DFT results

1. interstitial H near the interface of SiO2 on relaxed Si0.25Ge0.75(001), 2.8 Å into the amorphous SiO2 from interface 2, bonded to 1 Ge at charge +1, bonded to 1 H at charge -1: r2SCAN (remark: one site in one model; one charge is only metastable; the defect moves or rebonds away from this site; its depth differs with its charge; the same calculation in HSE06 missed its lab check) E(+1/0) − EV, with EV of Si0.25Ge0.75 -0.13 eV